Relaxed structures from a DFT study of these cases:
- the Mn-C pair (Mn on Co's site and interstitial C) in Co (Fm-3m); 108-site supercell
- Mn on Co's site in Co (Fm-3m); 108-site supercell
- interstitial C in Co (Fm-3m); 108-site supercell

They can include metastable forms, forms that only their symmetry keeps from distorting, and reference structures, such as a clean host or a free molecule. Many lattices were held, and may come from another functional. Learned potentials proposed many of the starting structures, and made any amorphous part.

A supercell with Mn in place of Co and interstitial C (1 C, 107 Co and 1 Mn atoms, net moment 192 μB), relaxed in r2SCAN:
109
Lattice="0 -10.5386 0 -10.5386 0 0 0 0 -10.5386" pbc="T T T"
Mn 0 -8.882 -8.782
Co -7.025 -8.795 -8.782
Co -3.513 -8.795 -8.782
Co -8.671 -7.023 -8.782
Co -5.269 -7.025 -8.782
Co -1.867 -7.023 -8.782
C 0 -6.935 -8.782
Co -7.017 -5.259 -8.782
Co -3.522 -5.259 -8.782
Co 0 -5.117 -8.782
Co -8.765 -3.491 -8.782
Co -5.269 -3.51 -8.782
Co -1.773 -3.491 -8.782
Co -7.009 -1.759 -8.782
Co -3.529 -1.759 -8.782
Co 0 -1.739 -8.782
Co -8.736 -0.043 -8.782
Co -5.269 -0.006 -8.782
Co -1.802 -0.043 -8.782
Co -8.74 -8.799 -6.983
Co -5.269 -8.786 -7.024
Co -1.799 -8.799 -6.983
Co -7.014 -7.023 -7.013
Co -3.525 -7.023 -7.013
Co -8.763 -5.25 -7.007
Co -5.269 -5.264 -7.022
Co -1.775 -5.25 -7.007
Co -7.018 -3.51 -7.021
Co -3.52 -3.51 -7.021
Co 0 -3.491 -7.009
Co -8.771 -1.758 -7.015
Co -5.269 -1.761 -7.017
Co -1.767 -1.758 -7.015
Co -7.017 -0.01 -7.016
Co -3.522 -0.01 -7.016
Co 0 -0.043 -6.98
Co 0 -7.023 -6.915
Co -7.017 -8.785 -5.261
Co -3.522 -8.785 -5.261
Co 0 -8.795 -5.269
Co -8.769 -7.023 -5.257
Co -5.269 -7.023 -5.259
Co -1.769 -7.023 -5.257
Co -7.022 -5.266 -5.265
Co -3.517 -5.266 -5.265
Co 0 -5.259 -5.26
Co -8.777 -3.51 -5.262
Co -5.269 -3.513 -5.265
Co -1.761 -3.51 -5.262
Co -7.021 -1.76 -5.264
Co -3.518 -1.76 -5.264
Co 0 -1.759 -5.253
Co -8.773 -0.01 -5.26
Co -5.269 -0.004 -5.261
Co -1.766 -0.01 -5.26
Co -8.78 -8.786 -3.513
Co -5.269 -8.786 -3.513
Co -1.759 -8.786 -3.513
Co -7.015 -7.023 -3.513
Co -3.524 -7.023 -3.513
Co 0 -7.025 -3.513
Co -8.779 -5.264 -3.513
Co -5.269 -5.263 -3.513
Co -1.76 -5.264 -3.513
Co -7.022 -3.513 -3.513
Co -3.517 -3.513 -3.513
Co 0 -3.51 -3.513
Co -8.773 -1.761 -3.513
Co -5.269 -1.76 -3.513
Co -1.766 -1.761 -3.513
Co -7.018 -0.004 -3.513
Co -3.521 -0.004 -3.513
Co 0 -0.006 -3.513
Co -7.017 -8.785 -1.765
Co -3.522 -8.785 -1.765
Co 0 -8.795 -1.757
Co -8.769 -7.023 -1.768
Co -5.269 -7.023 -1.767
Co -1.769 -7.023 -1.768
Co -7.022 -5.266 -1.761
Co -3.517 -5.266 -1.761
Co 0 -5.259 -1.765
Co -8.777 -3.51 -1.764
Co -5.269 -3.513 -1.76
Co -1.761 -3.51 -1.764
Co -7.021 -1.76 -1.762
Co -3.518 -1.76 -1.762
Co 0 -1.759 -1.773
Co -8.773 -0.01 -1.765
Co -5.269 -0.004 -1.765
Co -1.766 -0.01 -1.765
Co 0 -7.023 -0.111
Co -8.74 -8.799 -0.043
Co -5.269 -8.786 -0.002
Co -1.799 -8.799 -0.043
Co -7.014 -7.023 -0.013
Co -3.525 -7.023 -0.013
Co -8.763 -5.25 -0.019
Co -5.269 -5.264 -0.003
Co -1.775 -5.25 -0.019
Co -7.018 -3.51 -0.005
Co -3.52 -3.51 -0.005
Co 0 -3.491 -0.017
Co -8.771 -1.758 -0.011
Co -5.269 -1.761 -0.009
Co -1.767 -1.758 -0.011
Co -7.017 -0.01 -0.009
Co -3.522 -0.01 -0.009
Co 0 -0.043 -0.046

A supercell with Mn in place of Co and interstitial C (1 C, 107 Co and 1 Mn atoms, net moment 192 μB), relaxed in r2SCAN:
109
Lattice="0 -10.5386 0 -10.5386 0 0 0 0 -10.5386" pbc="T T T"
Co -5.26 -8.793 -10.537
C -8.783 -7.027 -10.537
Co -0.011 -3.503 -10.537
Co -7.025 -8.798 -8.766
Co -3.499 -8.786 -8.778
Mn -0.01 -8.792 -8.773
Co -5.26 -7.027 -8.771
Co -1.8 -6.994 -8.773
Co -3.517 -5.263 -8.779
Co -0.016 -5.269 -8.766
Co -7.002 -5.246 -8.766
Co -8.784 -3.503 -8.771
Co -5.267 -3.511 -8.78
Co -1.758 -3.509 -8.779
Co -7.019 -1.761 -8.779
Co -3.516 -1.76 -8.776
Co -0.004 -1.743 -8.778
Co -8.75 -0.044 -8.773
Co -5.266 -0.001 -8.779
Co -1.789 -0.033 -8.781
Co -8.76 -7.003 -8.679
Co -8.75 -8.792 -6.982
Co -5.266 -8.785 -7.024
Co -1.789 -8.784 -6.993
Co -7.01 -7.021 -7.007
Co -3.516 -7.021 -7.012
Co -0.009 -6.994 -6.982
Co -8.777 -5.253 -7.007
Co -5.265 -5.263 -7.02
Co -1.766 -5.263 -7.016
Co -7.019 -3.509 -7.02
Co -3.517 -3.51 -7.022
Co -0.003 -3.509 -7.024
Co -8.777 -1.76 -7.012
Co -5.267 -1.761 -7.022
Co -1.764 -1.76 -7.018
Co -7.02 -0.009 -7.016
Co -3.516 -0.008 -7.018
Co -0.001 -0.033 -6.993
Co -7.019 -8.785 -5.265
Co -3.516 -8.788 -5.266
Co -0.004 -8.786 -5.283
Co -8.777 -7.02 -5.265
Co -5.261 -7.024 -5.266
Co -1.77 -7.021 -5.266
Co -7.02 -5.263 -5.267
Co -3.515 -5.261 -5.267
Co -0.003 -5.263 -5.265
Co -8.78 -3.504 -5.266
Co -5.267 -3.51 -5.268
Co -1.76 -3.51 -5.265
Co -7.018 -1.758 -5.267
Co -3.515 -1.759 -5.267
Co -0.006 -1.76 -5.266
Co -8.777 -0.014 -5.266
Co -5.267 -0.004 -5.265
Co -1.764 -0.008 -5.266
Co -8.784 -8.793 -3.523
Co -5.267 -8.784 -3.515
Co -1.758 -8.785 -3.517
Co -7.011 -7.023 -3.524
Co -3.517 -7.024 -3.521
Co -0.011 -7.027 -3.523
Co -8.78 -5.255 -3.524
Co -5.266 -5.265 -3.516
Co -1.762 -5.263 -3.517
Co -7.022 -3.51 -3.516
Co -3.514 -3.51 -3.515
Co -0.002 -3.511 -3.515
Co -8.78 -1.76 -3.521
Co -5.267 -1.758 -3.515
Co -1.76 -1.761 -3.515
Co -7.019 -0.005 -3.517
Co -3.517 -0.004 -3.515
Co -0.003 -0.001 -3.517
Co -8.779 -7.023 -1.866
Co -7.002 -8.798 -1.78
Co -3.517 -8.785 -1.763
Co -0.016 -8.798 -1.757
Co -5.258 -7.023 -1.771
Co -1.775 -7.021 -1.772
Co -7.008 -5.252 -1.774
Co -3.515 -5.263 -1.763
Co -0.016 -5.246 -1.78
Co -8.78 -3.501 -1.771
Co -5.266 -3.51 -1.761
Co -1.762 -3.509 -1.763
Co -7.02 -1.758 -1.763
Co -3.515 -1.758 -1.764
Co -0.003 -1.761 -1.763
Co -8.777 -0.018 -1.772
Co -5.265 -0.005 -1.763
Co -1.766 -0.009 -1.762
Co -8.76 -8.885 -0.022
Co -1.8 -8.792 -0.032
Co -6.916 -7.023 -0.003
Co -3.518 -7.02 -0.006
Co -0.103 -7.003 -0.022
Co -5.258 -5.255 -0.002
Co -1.775 -5.253 -0.005
Co -8.779 -5.16 -0.003
Co -7.011 -3.501 -0.002
Co -3.517 -3.504 -0.002
Co -8.777 -1.761 -0.006
Co -5.261 -1.76 -0.002
Co -1.77 -1.76 -0.005
Co -7.01 -0.018 -0.005
Co -3.516 -0.014 -0.005
Co -0.009 -0.044 -0.032

A supercell with Mn in place of Co and interstitial C (1 C, 107 Co and 1 Mn atoms, net moment 192 μB), relaxed in r2SCAN:
109
Lattice="0 -10.5386 0 -10.5386 0 0 0 0 -10.5386" pbc="T T T"
Co -7.029 -8.797 -8.782
Co -3.502 -8.79 -8.782
Mn -0.004 -8.795 -8.782
Co -8.757 -7.11 -8.782
Co -5.262 -7.039 -8.782
Co -1.799 -7.008 -8.782
C -8.779 -5.254 -8.782
Co -6.914 -5.261 -8.782
Co -3.517 -5.268 -8.782
Co -0.109 -5.284 -8.782
Co -5.259 -3.502 -8.782
Co -1.764 -3.502 -8.782
Co -8.782 -3.398 -8.782
Co -3.514 -1.75 -8.782
Co -7.011 -1.749 -8.782
Co -0.011 -1.729 -8.782
Co -8.749 -0.035 -8.782
Co -5.262 0.001 -8.782
Co -1.792 -0.026 -8.782
Co -8.749 -8.797 -6.982
Co -5.268 -8.786 -7.025
Co -1.791 -8.785 -6.996
Co -7.006 -7.039 -7.003
Co -3.52 -7.024 -7.018
Co -0.014 -7.012 -6.981
Co -5.258 -5.264 -7.012
Co -1.773 -5.269 -7.011
Co -7.003 -3.495 -7.007
Co -3.515 -3.509 -7.021
Co -0.017 -3.497 -7.012
Co -8.776 -1.75 -7.007
Co -5.264 -1.756 -7.021
Co -1.764 -1.755 -7.018
Co -7.019 -0.007 -7.015
Co -3.516 -0.004 -7.016
Co -0.001 -0.031 -6.991
Co -8.778 -5.274 -6.918
Co -5.267 -10.537 -5.263
Co -7.021 -8.784 -5.26
Co -3.519 -8.783 -5.265
Co -0.006 -8.787 -5.281
Co -8.777 -7.033 -5.253
Co -5.268 -7.024 -5.261
Co -1.769 -7.025 -5.264
Co -7.014 -5.265 -5.257
Co -3.514 -5.266 -5.259
Co -0.01 -5.271 -5.256
Co -8.78 -3.504 -5.256
Co -5.263 -3.507 -5.263
Co -1.758 -3.512 -5.262
Co -7.02 -1.753 -5.262
Co -3.512 -1.755 -5.266
Co -0.002 -1.758 -5.261
Co -8.778 -0.005 -5.255
Co -1.765 -0.005 -5.265
Co -7.017 -10.537 -3.513
Co -0.009 -10.537 -3.513
Co -8.79 -8.79 -3.513
Co -5.268 -8.78 -3.513
Co -1.761 -8.785 -3.513
Co -7.02 -7.024 -3.513
Co -3.519 -7.029 -3.513
Co -0.008 -7.034 -3.513
Co -8.782 -5.266 -3.513
Co -5.261 -5.264 -3.513
Co -1.766 -5.268 -3.513
Co -7.02 -3.507 -3.513
Co -3.511 -3.505 -3.513
Co 0 -3.513 -3.513
Co -8.78 -1.753 -3.513
Co -5.265 -1.751 -3.513
Co -1.758 -1.76 -3.513
Co -3.517 0 -3.513
Co -5.267 -10.537 -1.763
Co -7.021 -8.784 -1.765
Co -3.519 -8.783 -1.761
Co -8.777 -7.033 -1.773
Co -5.268 -7.024 -1.764
Co -1.769 -7.025 -1.762
Co -7.014 -5.265 -1.769
Co -3.514 -5.266 -1.767
Co -0.01 -5.271 -1.769
Co -8.78 -3.504 -1.77
Co -5.263 -3.507 -1.762
Co -1.758 -3.512 -1.763
Co -7.02 -1.753 -1.763
Co -3.512 -1.755 -1.76
Co -0.002 -1.758 -1.765
Co -8.778 -0.005 -1.771
Co -1.765 -0.005 -1.761
Co -0.006 -8.787 -1.745
Co -8.778 -5.274 -0.108
Co -8.749 -8.797 -0.044
Co -5.268 -8.786 -0.001
Co -1.791 -8.785 -0.03
Co -7.006 -7.039 -0.022
Co -3.52 -7.024 -0.008
Co -0.014 -7.012 -0.045
Co -5.258 -5.264 -0.014
Co -1.773 -5.269 -0.015
Co -7.003 -3.495 -0.019
Co -3.515 -3.509 -0.004
Co -0.017 -3.497 -0.013
Co -8.776 -1.75 -0.018
Co -5.264 -1.756 -0.005
Co -1.764 -1.755 -0.008
Co -7.019 -0.007 -0.011
Co -3.516 -0.004 -0.01
Co -0.001 -0.031 -0.035
